First-principles data

Within r²SCAN+rVV10, CrB (021) [Cmcm] deposited on ZnTiO3 (01-15) [R-3] (remark: this method failed a lab check: work of separation) is found to have an interfacial work of separation of 3.03 J/m2. SrAl4O7 (100) [C2/c] deposited on SrSb2O6 (11-20) [P-31m] was studied in r²SCAN+rVV10, where its interfacial work of separation equals 1.58 J/m2, its shortest nearest-neighbour distance across the interface equals 1.83 Å and its potential step due to the interface dipole equals -1.52 eV. Pd (111) [Fm-3m] deposited on Cu3Au (111) [Pm-3m] was studied in r²SCAN+rVV10, where its interfacial work of separation equals 3.75 J/m2, its shortest nearest-neighbour distance across the interface equals 2.62 Å and its contact potential difference equals 0.41 eV. Within r²SCAN+rVV10, WSe2 (0001) [P6_3/mmc] deposited on AgCoO2 (0001) [P6_3/mmc] is found to have an interfacial work of separation of 0.92 J/m2, a shortest nearest-neighbour distance across the interface of 2.43 Å and a potential step due to the interface dipole of 0.01 eV. Within r²SCAN+rVV10, F-43m InSb(110) on P21/c Pb2O3(100) is found to have an interfacial work of separation of 0.50 J/m2, a shortest nearest-neighbour distance across the interface of 1.97 Å and a potential step due to the interface dipole of 0.33 eV. Within r²SCAN+rVV10, HoTl (110) [Pm-3m] deposited on Ag2F (01-11) [P-3m1] is found to have an interfacial work of separation of 2.59 J/m2, a shortest nearest-neighbour distance across the interface of 2.11 Å and a contact potential difference of -0.79 eV. Th (111) [Fm-3m] deposited on Y2Si2O7 (010) [C2/m] was studied in r²SCAN+rVV10 (remark: this method failed a lab check: work of separation), where its interfacial work of separation equals 1.39 J/m2. a Tl (0001)/Na2O (110) stack was studied in r²SCAN+rVV10 (remark: this method failed a lab check: a work of adhesion's change between two substrates), where its interfacial work of separation equals 0.72 J/m2, its work of adhesion (lesser of the work of separation and twice the metal surface energy) equals 0.72 J/m2 and its Young contact angle θY equals 57 deg. RbF (100) [Fm-3m] deposited on CuInSe2 (110) [I-42d] was studied in r²SCAN+rVV10, where its interfacial work of separation equals 0.33 J/m2, its shortest nearest-neighbour distance across the interface equals 2.09 Å and its potential step due to the interface dipole equals -1.62 eV. As2Se3 (010) [P2_1/c] deposited on SiC (110) [F-43m] was studied in r²SCAN+rVV10, where its interfacial work of separation equals 0.95 J/m2, its shortest nearest-neighbour distance across the interface equals 2.02 Å and its potential step due to the interface dipole equals -0.21 eV. Tm (10-11) [P6_3/mmc] deposited on AlInN2 (010) [Pmc2_1] [wurtzite (10-10)] was studied in r²SCAN+rVV10 (remark: this method failed a lab check: work of separation), where its interfacial work of separation equals 3.21 J/m2. Within r²SCAN+rVV10, TaN (11-20) [P-6m2] deposited on TaO2 (100) [P4_2/mnm] is found to have an interfacial work of separation of 4.98 J/m2, a shortest nearest-neighbour distance across the interface of 2.11 Å and a contact potential difference of 0.29 eV. YPd3 (110) [Pm-3m] deposited on YScO3 (001) [Pnma] was studied in r²SCAN+rVV10 (remark: this method failed a lab check: work of separation), where its interfacial work of separation equals 2.17 J/m2. YOF (0001) [R-3m] deposited on HfS2 (0001) [P-3m1] was studied in r²SCAN+rVV10, where its interfacial work of separation equals 0.33 J/m2, its shortest nearest-neighbour distance across the interface equals 3.25 Å and its potential step due to the interface dipole equals 0.39 eV. a Cu (111)/Ta-ended tungsten carbide-structured TaN (0001) stack was studied in r²SCAN+rVV10, where its interfacial work of separation equals 4.52 J/m2, its work of adhesion (lesser of the work of separation and twice the metal surface energy) equals 3.71 J/m2, its Young contact angle θY equals 0 deg and its interface distance d_int equals 2.24 Å. R-3m Bi(0001) on Pm-3m VRh3(111) was studied in r²SCAN+rVV10, where its interfacial work of separation equals 1.71 J/m2, its shortest nearest-neighbour distance across the interface equals 2.77 Å and its contact potential difference equals -0.90 eV. Within r²SCAN+rVV10, P-3m1 BaMg2Sb2(0001) on P63/mmc WS2(0001) is found to have an interfacial work of separation of 0.37 J/m2, a shortest nearest-neighbour distance across the interface of 2.82 Å and a potential step due to the interface dipole of 0.00 eV. Within r²SCAN+rVV10, LiCl (100) [Fm-3m] deposited on CdTe (110) [F-43m] is found to have an interfacial work of separation of 0.16 J/m2, a shortest nearest-neighbour distance across the interface of 2.76 Å and a potential step due to the interface dipole of -0.32 eV. Within r²SCAN+rVV10, LaZn (100) [Pm-3m] deposited on In2Se3 (10-10) [P6_1] (remark: this method failed a lab check: work of separation) is found to have an interfacial work of separation of 2.39 J/m2. CoSi (100) [P2_13] deposited on CsPbBr3 (100) [Pm-3m] was studied in r²SCAN+rVV10 (remark: this method failed a lab check: work of separation), where its interfacial work of separation equals 0.87 J/m2. Cmmm BiTi8O7(010) on P63/mmc SrCuAs(10-12) was studied in r²SCAN+rVV10 (remark: this method failed a lab check: work of separation), where its interfacial work of separation equals 1.19 J/m2. Within r²SCAN+rVV10, C2/m As2Te3(001) on R-3m RbLaO2(10-14) is found to have an interfacial work of separation of 0.51 J/m2, a shortest nearest-neighbour distance across the interface of 1.78 Å and a potential step due to the interface dipole of 1.77 eV. Within r²SCAN+rVV10, a Co (0001)/KBr (110) stack (remark: this method failed a lab check: a work of adhesion's change between two substrates) is found to have an interfacial work of separation of 0.54 J/m2, a work of adhesion (lesser of the work of separation and twice the metal surface energy) of 0.54 J/m2 and a Young contact angle θY of 142 deg. YP (100) [Fm-3m] deposited on AgInTe2 (001) [I-42d] was studied in r²SCAN+rVV10 (remark: this method failed a lab check: work of separation), where its interfacial work of separation equals 0.62 J/m2.